DFT results

gas-phase insertion pathway from MoCl5 + SiF2 to Mo(SiClF2)Cl4 by ωB97X-D3(BJ) → molar reaction entropy ΔrS at T = 298 K and p = 1 bar -172.1 J/(mol K), zero-point vibrational energy contribution to the heat of reaction 7.9 kJ mol⁻¹
monoclinic zirconia, F at an interstitial site complexed with H at an interstitial site, charge +1, spin 1/2, about C1 symmetry, nucleus: Zr with 7 O at 2.07 to 2.24 Å, 2.19 Å from the atom with the most spin by r2SCAN on HSE06 geometries → CQ(⁹¹Zr) -33.8 MHz, atomic spin population (Voronoi partitioning) -0.016 electrons
(10-10)-oriented wurtzite ZnO with 4.5 HF/nm² adsorbed on a previously adsorbate-free surface, A = 1.34 nm² per surface cell by rev-vdW-DF2//r2SCAN+rVV10 (remark: a rebuilt layer, which a real surface needn't reach) → ΔE_vac vs. the unmodified surface (referenced to the potential deep in the slab) 0.77 eV
Ru(0001) whose terrace holds 6.0 Cl atoms per nm², etch step *RuOCl2 + *Cl → RuOCl3(g) (the Ru is an adatom, and takes Cl from the terrace), A = 1.01 nm² per surface cell by r2SCAN+rVV10 (remark: a structure isn't fully relaxed) → ruthenium-chlorine distance in the transition-state geometry, for the bond that forms 2.75 Å, Ru–Cl distance at the saddle point, shorter of two bonds broken by the reaction 2.34 Å, Ru-Cl distance at the transition state, a bond that the reaction breaks, longer of two 3.00 Å, lower bound on the imaginary frequency of the transition state 75 1/cm
reaction Rh(acac)3(g) + AlH3(N(CH3)3)(g) → RhAl(s) + N(CH3)3(g) + 3 CH2CCHCCH(g) + 6 H2O(g), acac: acetylacetonate by ωB97M(2) with measured sublimation enthalpies and rev-vdW-DF2's formation energy of the solid (remark: the same calculation in ωB97M-V missed its lab check) → enthalpy change of the reaction at 298 K 8.43 eV
Si adatom on CrB-structured CaSi(010) with Ca termination, ideal surface with the energetically preferred termination by r2SCAN (remark: not checked against measurements; uses lower magnetic states in which it wasn't relaxed) → harmonic TST attempt frequency for the hop across [001] 1.9 THz, unstable-mode frequency at the saddle point, across [001] (magnitude) 1.7 THz
ZnInGaO4 (indium gallium zinc oxide) [#160], vanadium replacing In by DD-RSH-CAM → nearest-neighbor V-O distance (charge state +2) 1.71 Å, off-centre displacement of the V atom at charge +2 0.28 Å, nearest-neighbor V-O distance (charge state +1) 1.91 Å, off-centre displacement of the V atom at charge +1 0.03 Å, nearest-neighbor V-O distance (charge state 0) 2.07 Å, off-centre displacement of the V atom at charge 0 0.01 Å
(10-14) facet of MgCl2, reaction Mg(py)* + 2 Cl* → Mg vacancy + MgCl2(py)(g) (py = pyridine) at a top Mg atom (originally bonded to 5 Cl), A = 1.56 nm² per surface cell by HSE06-D3(BJ)//r2SCAN+rVV10 (remark: not checked against measurements) → etch product desorption energy 3.24 eV
gas-phase reaction GeCl3(NHiPr) → GeCl3(NH2) + propene by PBE0-D3(BJ) → imaginary frequency of the transition state (absolute value) 1606 1/cm, RTS(C-H) for bond breaking 1.283 Å, RTS(N-C) for bond breaking 2.222 Å, N-H distance of the forming bond at the TS 1.473 Å
YSi [Cmcm], stoichiometric crystal by RPBE + transition-state theory with r2SCAN vibrations (remark: the same calculation in r2SCAN missed its lab check on diffusion in compounds; a lower path may exist) → local Arrhenius slope −kB ∂ln D/∂(1/T) at 300 °C for net-transport, non-tracer D of whole formula units along c 3.96 eV, log10[Df.u. (cm² s⁻¹)] for net mass transport, not tracer diffusion, at 100 °C, ∥ c -53.7, log10[Df.u. (cm² s⁻¹)] for net mass transport, not tracer diffusion, at 300 °C, ∥ c -35.1, log10[Df.u. (cm² s⁻¹)] for net mass transport, not tracer diffusion, at 400 °C, ∥ c -29.9
clean Cu2O(111) surface, ordered monolayer of the phosphonic acid C6H7O3P (R-PO(OH)2 → RPO3H* + H*, R = phenyl, H* on a surface anion) by BEEF-vdW on rev-vdW-DF2 geometries (remark: not checked against measurements; a non-stoichiometric surface may be more stable; a small difference, which magnifies errors; at one density or more, not every molecule is bonded to the surface; at one density or more, protons moved, so the layer isn't quite the equation's product; at one density or more, includes a rearrangement of the surface) → differential reaction energy per molecule from 3.23 to 4.84 molecules/nm² (negative = favorable) -0.4 eV
the gas-phase reaction CH3NCCH2 → CH2CN + CH3 by ωB97M(2)//PBE0-D3(BJ) → ΔH_rxn at 298 K 223.9 kJ mol⁻¹
pristine (11-20) facet of GaN, reaction GeH4(g) → GeH3* + H* (dissociative adsorption; GeH3 goes to the Ga atom and H to the N atom) at two bonded surface atoms (bare Ga and bare N), lateral cell size 1.14 nm² by r2SCAN+rVV10 (remark: this method missed its lab check on barriers) → transition-state energy above the adsorbed reactants 0.70 eV, relative energy of the TS (separated reactants = 0) 0.14 eV, activation energy of the backward reaction 1.89 eV, largest energy rise from any state to any later state along the reaction coordinate 0.70 eV
reaction of H3O⁺(aq) with the Ga2O3 model cluster Ga(OH)2(H2O)-OGa(OH)2(H2O) that hydrolyzes the Ga–O bond, microsolvated by 3 additional H2O, c(etchant) = 1 mol/L, bond hydrolysis by ωB97M-V/C-PCM//B3LYP-D4 (remark: this method missed its lab check; the metal has fewer neighbors than in many solids, so may react far more easily than its film; the metal may hold too few waters; ωB97M-V's barriers on metals are below measured ones; forms with a further bridge, which can be much lower, were left out) → free energy of activation ΔG_act (25 °C, max. rise from reactants or any prior minimum) 30.0 kJ mol⁻¹, log10 of the per-bond transition state theory rate in s⁻¹ at 25 °C in 1 M etchant 7.5
bcc Mo(110) / FeB-type TiSi(010) junction, stacking from bottom to top, 14:3 coincidence cell, strain ≤ 1.6%, close-packed rows rotated by 1° from one crystal to the next by RPBE (remark: the same calculation in r2SCAN missed its lab check; an idealized interface; a lower structure may exist) → Wad (TiSi on Mo) 3.22 J m⁻²
gas-phase reaction Y(NEtMe)3 → Y(NHMe)(NEtMe)2 + C2H4 by ωB97M-V//PBE0-D3(BJ) (remark: not checked against measurements) → heat of reaction at 298 K (ΔH, negative if exothermic) 82.5 kJ mol⁻¹, Gibbs energy change on reaction at 298 K and 1 bar 28 kJ mol⁻¹, Gibbs energy change on reaction at 500 K and 1 bar -11 kJ mol⁻¹, Gibbs energy change on reaction at 700 K and 1 bar -49 kJ mol⁻¹
substitution of NO3⁻ for H2O in aqueous [Ga(H2O)6]³⁺ to form [Ga(NO3)(H2O)5]²⁺, ligand, in any protonation state: nitrate by ωB97M-V/SMD//B3LYP-D4 with no outer waters (remark: this method missed its lab check; the method's mean absolute error on like measurements is 8.1 log units) → log stability constant (log₁₀ K) at 25 °C 2.7, standard reaction Gibbs energy at 25 °C -15.5 kJ mol⁻¹
the reaction SiCH3* + H* → CH4* + Si* on Si-terminated tetragonal WSi2(112) by rev-vdW-DF2 (remark: this method missed its lab check) → activation energy Ea (reference: reactants adsorbed separately) 2.25 eV
bare (110) face of molybdenum, HfCl4 adsorbed, slab cell with a surface area of 1.12 nm² by RPBE//r2SCAN+rVV10 (remark: not checked against measurements) → adsorption energy for molecular (undissociated) adsorption, negative if favorable -0.99 eV
non-crystalline SiO2 with 4.1 surface OH groups per square nanometer, reaction O-H* + MoCl5 → O-MoCl4* + HCl at a full inhibitor layer of phenylphosphonic acid (bound by PhPO3H2 + OH* → PC6H6O3* + H2O; 3.4 per nm²), slab cell with a surface area of 1.45 nm² by HSE06-D3(BJ)//r2SCAN+rVV10 (remark: not checked against measurements; from a constrained structure, not a true saddle; one patch of a glass that a learned potential made; the slab has a lower form) → ETS − E(separated reactants) 3.75 eV, ΔE‡ (from the adsorbed state) 4.51 eV, ΔETS, inhibited minus uninhibited surface, each at its best site 4.26 eV
MoSi2 film grown by thermal ALD from sequential MoF5 and SiH3N(CH3)2 exposures, in that order, on Si-terminated tetragonal-phase MoSi2(112), doses: 10 Pa for 2 s then 100 Pa for 10 s, with 5 s purges by a mean-field microkinetic model on r2SCAN+rVV10//rev-vdW-DF2 (worse than guessing on published processes) (remark: this model missed its lab check; growth from the precursor alone may be false; saturation is unsure, as dense layers rebuild the surface; a dose's limit may be the assumed depth at some temperatures; near this end, growth that counts as self-limited may still rise with the dose) → ALD process window, max. temperature (50–400 °C scanned) 400 °C
gas-phase reaction Al(C2H5)2Cl → AlH(C2H5)Cl + C2H4 by ωB97M-V//PBE0-D3(BJ) (remark: this method missed its lab check on main-group barriers) → activation enthalpy ΔH‡ at 298 K, one step 139.5 kJ mol⁻¹
thermally driven atomic layer deposition of RhSi on RhSi(011) (MnP prototype, b < a < c, Si termination) with the [RhCl(PF3)2]2 half-cycle followed by the SiH3N(CH3)2 half-cycle, doses: 10 Pa for 2 s then 100 Pa for 10 s, with 5 s purges by a mean-field microkinetic model on r2SCAN+rVV10//rev-vdW-DF2 (worse than guessing on published processes) (remark: this model missed its lab check; growth from the precursor alone may be false; some by-products' volatility is assumed; saturation is unsure, as dense layers rebuild the surface; a dose's limit may be the assumed depth at some temperatures) → minimum temperature of the ALD window, scanned from 50 to 400 °C 400 °C, ALD process window, max. temperature (50–400 °C scanned) 400 °C
gas-phase dissociative ionization e⁻ + CaMe2 → CaMe⁺ + CH3 + 2 e⁻ by r2SCAN-D4//ωB97X-D3(BJ) (remark: not checked against measurements) → thermochemical threshold at 0 K 7.34 eV
Si (silicon) [#227], As substituting for Si at the (111) coherent twin boundary, defect charge of +1 by PBEsol on r2SCAN geometries (remark: not checked against measurements) → ΔE_seg (site adjacent to the fault plane, nearest position, negative = segregation favored) -0.017 eV
the gas-phase dissociation n-Si4H10 → SiH3SiH2SiH2 + SiH3, parent molecule: tetrasilane by PBE0-D3(BJ)//ωB97X-D3(BJ) (remark: not checked against measurements) → energy required to break the bond at T = 0 K 3.10 eV
oxygen atom at a regular site near the amorphous HfO2/amorphous InGaZn4O7 interface, 2.7 Å into the amorphous InGaZn4O7 from interface 1, total charge +1, reaction: O-H → H on another O, sought towards the channel's middle by r2SCAN (remark: one path at one site in one model; only H's modes are counted, with one too many at the saddle; not checked against measurements) → zero-point energy correction to the forward activation energy, with hydrogen -0.104 eV, change in forward barrier height due to zero-point energy, deuterated -0.074 eV, zero-point energy correction to the reverse barrier for hydrogen -0.108 eV, zero-point vibrational energy correction to the reverse activation barrier, deuterium isotope -0.077 eV, ZPE correction to the reaction energy (H) 0.004 eV, zero-point energy correction to the reaction energy, with deuterium 0.003 eV
beta-silicon nitride, C replacing N complexed with C replacing Si, q = 0, point group Cs by RPBE at r2SCAN's lattice → mean C–N bond length (3 bonds, defect C atom nearest to N) 1.542 Å, length of the defect's C-C bond 1.546 Å
the gas-phase reaction Al(CH3)Cl2 → AlCl + CH3Cl by RPBE//PBE0-D3(BJ) (remark: not checked against measurements) → ΔH_rxn at 298 K 260.9 kJ mol⁻¹
F-43m InP with [Sn_In] = 1.2×10²¹ cm⁻³ (6.25% of In sites), non-SOC calculation, ordered array of charge-neutral dopants, undoped r2SCAN+rVV10 cell parameters by HSE06 on r2SCAN geometries (remark: this method missed its lab check) → optical bandgap increase with EF raised rigidly in the undoped host bands to give the same electron count 1.220 eV, electron optical mass (pristine host, rigid-band model, same carrier concentration) 0.293 m_e, unscreened plasma energy Ep for an equal density of conduction electrons in the frozen band structure of the undoped crystal 2.40 eV
amorphous SiO2 on amorphous InGaZnO4 (model 2), O atom (bonded to 2 Ga at 1.82 to 1.90 Å and 1 Zn at 1.97 Å; 7.0 Å into the amorphous InGaZnO4 from the interface) in a stack by PBEsol ΔSCF on HSE06 geometries (remark: atoms' shifts narrowly missed their lab check; one small model of the interface) → O 1s XPS peak shift towards higher binding energy from the average position inside the amorphous InGaZnO4 -0.26 eV, O 1s BE shift due to initial-state effects, relative to the average BE inside the a-InGaZnO4 layer -0.48 eV, O 1s binding-energy shift due to final-state effects (reference: average line inside the amorphous InGaZnO4 film) 0.22 eV
adsorbed AlH3F on Al-terminated Al3Ti(110) by r2SCAN+rVV10//rev-vdW-DF2 (remark: the same calculation in rev-vdW-DF2 missed its lab check; some starts fell apart, so it may be short-lived) → formation energy w.r.t. Al(s) + HF(g) + H2(g) -2.52 eV